{"formula": "Hf2Zr2CN3", "sg": "Imm2", "case": "-2% biaxial strain in the (010) plane", "xc": "PBEsol", "density of states within about 0.2 eV of the Fermi level [states/eV per atom]": 0.257, "energy relative to the unstrained cell [meV/atom]": 21.07, "mean in-plane stress, positive in tension [GPa]": -14.84}